First-principles data

crystal  symmetry  case  method  result
ScBa₂SbO₆  Fm-3m  (001)-plane biaxial strain: +2.25%, cell clamped out of plane  DFT-r2SCAN  mean distance to the nearest neighbour 2.212 Å; shortest distance from O to its first shell of neighbours 2.004 Å; longest distance from O to its first shell of neighbours 2.174 Å
LaNiBi  F-43m  +1.2% shear strain between [001] and [110]  DFT-HSE06  mean distance to the nearest neighbour 2.879 Å; shortest distance from Bi to its first shell of neighbours 2.875 Å; longest distance from Bi to its first shell of neighbours 2.917 Å
InTlRb₂O₄  P2/m  (010)-plane biaxial strain: +2%, cell clamped out of plane  DFT-r2SCAN  mean distance to the nearest neighbour 2.428 Å; shortest distance from In to its first shell of neighbours 2.257 Å; longest distance from In to its first shell of neighbours 2.271 Å
α-Al₄SiC₄  -  (0001)-plane biaxial strain: +1.5%, cell clamped out of plane  DFT-HSE06  mean distance to the nearest neighbour 1.947 Å; shortest distance from C to its first shell of neighbours 1.862 Å; longest distance from C to its first shell of neighbours 2.168 Å
Cu₂BaAs₂  P4/mmm  lattice fixed to that of BaPd₂As₂  DFT-r2SCAN  mean distance to the nearest neighbour 2.763 Å; mean distance from the Cu site to its 4 nearest neighbours 2.592 Å
ordered MgSn₀.₅Ge₀.₅As₂  I-4  lattice fixed to that of Cd₂SnGeAs₄  DFT-r2SCAN  mean distance to the nearest neighbour 2.526 Å; mean distance from the Mg site to its 4 nearest neighbours 2.643 Å
Zn₂HgBeMg₂Te₆  C2  shear strain of +2.25% between the [100] and [010] directions  DFT-r2SCAN  mean distance to the nearest neighbour 2.616 Å; shortest distance from Te to its first shell of neighbours 2.467 Å; longest distance from Te to its first shell of neighbours 2.846 Å
NiGe  P2₁3  lattice fixed to that of NiSi  DFT-r2SCAN  mean distance to the nearest neighbour 2.339 Å; mean distance from the Ge site to its 7 nearest neighbours 2.392 Å
ordered In₀.₂₅Al₀.₇₅P₀.₇₅As₀.₂₅  Pm  lattice fixed to that of GaAl₃P₃As  DFT-HSE06  mean distance to the nearest neighbour 2.356 Å; mean distance from the In site to its 4 nearest neighbours 2.501 Å
Zn₂KBO₃Cl₂  R32  (0001)-plane biaxial strain: +1.5%, cell clamped out of plane  DFT-HSE06  mean distance to the nearest neighbour 1.920 Å; shortest distance from K to its first shell of neighbours 3.268 Å; longest distance from K to its first shell of neighbours 3.268 Å
Sn₂AlPtBa  Imm2  lattice fixed to that of BaPtInSn₂  DFT-r2SCAN  mean distance to the nearest neighbour 2.857 Å; mean distance from the Al site to its 2 nearest neighbours 2.663 Å
Cu₃Ag  Pmmm  lattice fixed to that of NiCu₃  DFT-r2SCAN  mean distance to the nearest neighbour 2.415 Å; mean distance from the Ag site to its 12 nearest neighbours 2.539 Å
ordered Al₀.₂₅Ga₀.₇₅SeF  P3m1  lattice fixed to that of AlGa₃S₄F₄  rVV10  mean distance to the nearest neighbour 1.975 Å; mean distance from the Se site to its 3 nearest neighbours 2.399 Å
GaCl  Cmcm  uniaxial [001] strain of +1.6%, laterally clamped  rVV10  mean distance to the nearest neighbour 2.467 Å; shortest distance from Cl to its first shell of neighbours 2.467 Å; longest distance from Cl to its first shell of neighbours 2.467 Å
InCu₅Te  P4/mmm  lattice fixed to that of Ni₅InTe  DFT-r2SCAN  mean distance to the nearest neighbour 2.555 Å; mean distance from the Cu site to its first shell of neighbours 2.596 Å
La₃KCs₂Te₆  C2/m  lattice fixed to that of Cs₂KAc₃Te₆  DFT-r2SCAN  mean distance to the nearest neighbour 3.437 Å; mean distance from the La site to its 6 nearest neighbours 3.307 Å
ZnTa3B8  P6/mmm  on the lattice of MgTa3B8  DFT-r2SCAN  mean distance to the nearest neighbour 1.995 Å; mean distance from the Zn site to its 12 nearest neighbours 2.523 Å
ordered In₀.₅Ga₀.₅P₀.₅As₀.₅  P3m1  lattice fixed to that of InAlPAs  DFT-r2SCAN  mean distance to the nearest neighbour 2.436 Å; mean distance from the Ga site to its 4 nearest neighbours 2.459 Å
Zn8SeTe7  P3m1  -3% biaxial strain in the (10-10) plane, other dimensions held  DFT-HSE06  mean distance to the nearest neighbour 2.569 Å; shortest distance from Zn to its first shell of neighbours 2.428 Å; longest distance from Zn to its first shell of neighbours 2.612 Å
ScLi₃As₂  P-3m1  lattice fixed to that of Li₃YAs₂  DFT-r2SCAN  mean distance to the nearest neighbour 2.615 Å; mean distance from the Sc site to its 6 nearest neighbours 2.912 Å
tetragonal PbTiO3  P4mm  +3.6% shear strain between [100] and [001]  DFT-r2SCAN  mean distance to the nearest neighbour 1.983 Å; shortest distance from O to its first shell of neighbours 1.762 Å; longest distance from O to its first shell of neighbours 2.013 Å
TiAs  P-6m2  -3% biaxial strain in the (0001) plane, other dimensions held  DFT-r2SCAN  mean distance to the nearest neighbour 2.570 Å; shortest distance from As to its first shell of neighbours 2.570 Å; longest distance from As to its first shell of neighbours 2.570 Å
rhombohedral KNbO3  R3m  +1.5% uniaxial strain along [1-100], other dimensions held  DFT-r2SCAN  mean distance to the nearest neighbour 2.061 Å; shortest distance from Nb to its first shell of neighbours 1.879 Å; longest distance from Nb to its first shell of neighbours 2.194 Å
RuRh  Pm-3m  lattice fixed to that of RhAl  DFT-r2SCAN  mean distance to the nearest neighbour 2.579 Å; mean distance from the Ru site to its 8 nearest neighbours 2.579 Å